{"formula": "Tl₃BiS₃", "sg": "No. 11", "xc": "r²SCAN+rVV10 shifted to the HSE06 gap", "refractive index at long wavelengths": 3.36, "electronic permittivity": 11.3, "refractive index at 589 nm": 4.16, "birefringence at long wavelengths": 0.027, "birefringence at 589 nm": 0.202, "onset of direct absorption at 1 per μm [eV]": 1.38}
{"formula": "Rb₂LiPCl₆", "sg": "No. 225", "xc": "r²SCAN+rVV10 shifted to the HSE06 gap", "refractive index at long wavelengths": 1.99, "electronic permittivity": 3.96, "refractive index at 589 nm": 2.08, "Abbe number": 13, "onset of direct absorption at 1 per μm [eV]": 3.76, "calculated onset above band gap [eV]": 0.48}
{"formula": "RbCmS₂", "sg": "No. 194", "xc": "r²SCAN+rVV10 shifted to the HSE06 gap", "refractive index at long wavelengths": 2.22, "electronic permittivity": 4.94, "refractive index at 589 nm": 2.34, "birefringence at long wavelengths": 0.133, "birefringence at 589 nm": 0.181, "Abbe number": 13}
{"formula": "NaPbErCl₆", "sg": "No. 163", "xc": "r²SCAN+rVV10 shifted to the HSE06 gap", "refractive index at long wavelengths": 1.83, "electronic permittivity": 3.37, "refractive index at 589 nm": 1.88, "birefringence at long wavelengths": 0.015, "birefringence at 589 nm": 0.015, "Abbe number": 27}
{"formula": "ErWO4Br", "sg": "P-1", "xc": "r²SCAN shifted to the HSE06 gap", "refractive index at long wavelengths": 1.96, "electronic permittivity": 3.84, "refractive index at 589 nm": 2.00, "birefringence at long wavelengths": 0.098, "birefringence at 589 nm": 0.107, "Abbe number": 31}
{"formula": "AgIrS₂", "sg": "No. 11", "xc": "r²SCAN shifted to the HSE06 gap", "refractive index at long wavelengths": 3.11, "electronic permittivity": 9.67, "refractive index at 589 nm": 3.87, "birefringence at long wavelengths": 0.033, "birefringence at 589 nm": 0.571, "onset of direct absorption at 1 per μm [eV]": 2.10}
{"formula": "CaAg₂HfF₈", "sg": "No. 47", "xc": "r²SCAN shifted to the HSE06 gap", "refractive index at long wavelengths": 1.59, "electronic permittivity": 2.53, "refractive index at 589 nm": 1.60, "birefringence at long wavelengths": 0.007, "birefringence at 589 nm": 0.008, "Abbe number": 67}
{"formula": "CsRbNpBr₆", "sg": "No. 163", "xc": "r²SCAN+rVV10 shifted to the HSE06 gap", "refractive index at long wavelengths": 1.74, "electronic permittivity": 3.01, "refractive index at 589 nm": 1.78, "birefringence at long wavelengths": 0.014, "birefringence at 589 nm": 0.012, "Abbe number": 20}
{"formula": "Cs3Al2As3", "sg": "P21/m", "xc": "r²SCAN+rVV10 shifted to the HSE06 gap", "refractive index at long wavelengths": 2.61, "electronic permittivity": 6.79, "refractive index at 589 nm": 2.98, "birefringence at long wavelengths": 0.130, "birefringence at 589 nm": 0.299, "onset of direct absorption at 1 per μm [eV]": 2.04}
{"formula": "Ba₄Hf₃S₁₀", "sg": "No. 139", "xc": "r²SCAN+rVV10 shifted to the HSE06 gap", "refractive index at long wavelengths": 2.61, "electronic permittivity": 6.84, "refractive index at 589 nm": 2.96, "birefringence at long wavelengths": 0.013, "birefringence at 589 nm": 0.041, "onset of direct absorption at 1 per μm [eV]": 2.06}
{"formula": "Ba4AsCl5", "sg": "Immm", "xc": "r²SCAN+rVV10 shifted to the HSE06 gap", "refractive index at long wavelengths": 1.95, "electronic permittivity": 3.82, "refractive index at 589 nm": 2.13, "birefringence at long wavelengths": 0.049, "birefringence at 589 nm": 0.197, "onset of direct absorption at 1 per μm [eV]": 2.25}
{"formula": "CsRbNpS3", "sg": "C2/c", "xc": "r²SCAN+rVV10 shifted to the HSE06 gap", "refractive index at long wavelengths": 2.03, "electronic permittivity": 4.11, "refractive index at 589 nm": 2.23, "birefringence at long wavelengths": 0.278, "birefringence at 589 nm": 0.584, "onset of direct absorption at 1 per μm [eV]": 2.35}
{"formula": "Fr3Ag2F9", "sg": "P-3m1", "xc": "r²SCAN shifted to the HSE06 gap", "refractive index at long wavelengths": 1.94, "electronic permittivity": 3.75, "refractive index at 589 nm": 2.19, "birefringence at long wavelengths": 0.051, "birefringence at 589 nm": 0.104, "Abbe number": 3.1}
{"formula": "Ra₂TcF₈", "sg": "No. 12", "xc": "r²SCAN shifted to the HSE06 gap", "refractive index at long wavelengths": 1.53, "electronic permittivity": 2.33, "refractive index at 589 nm": 1.54, "birefringence at long wavelengths": 0.032, "birefringence at 589 nm": 0.034, "Abbe number": 67}
{"formula": "NaAgGa₂Cl₈", "sg": "No. 147", "xc": "r²SCAN+rVV10 shifted to the HSE06 gap", "refractive index at long wavelengths": 1.73, "electronic permittivity": 3.01, "refractive index at 589 nm": 1.76, "birefringence at long wavelengths": 0.003, "birefringence at 589 nm": 0.003, "Abbe number": 39}
{"formula": "tetragonal LaVO₄", "sg": "No. 141", "xc": "r²SCAN shifted to the HSE06 gap", "refractive index at long wavelengths": 2.00, "electronic permittivity": 4.01, "refractive index at 589 nm": 2.05, "birefringence at long wavelengths": 0.163, "birefringence at 589 nm": 0.177, "Abbe number": 28}